| formula | system | functional | remark | ⁶⁷Zn quadrupolar coupling constant C_Q [MHz] | η (EFG) |
|---|---|---|---|---|---|
| amorphous InGaZnO4 (cooled at 270 K/ps) | Zn atom (bonded to 3 O; to 4 O without the defect; 3.02 Å from the defect) at an O vacancy (charge +2; the missing O was bonded to 1 In, 1 Ga and 2 Zn; nearest metals In at 2.4 Å, Zn at 2.4 Å, Ga at 2.6 Å, Zn at 3.0 Å and Zn at 3.2 Å) | r²SCAN | such values missed their lab check; a learned potential made the glass | 51.9 | 0.52 |